Q: What does r2SCAN+rVV10 give for rhombohedral PbSrSbBr (space group R3m, rhombohedral)?
A: The median energy of the optical transitions is 3.703 eV.